First-principles data

When LaPrLi2In10 (I4/mmm) is calculated with optPBE-vdW (remark: doubtful: it includes the strain energy of another functional's geometry), the formation energy referenced to the P4/mmm phases of LaLiIn₅ and PrLiIn₅ is -0.712 meV atom⁻¹.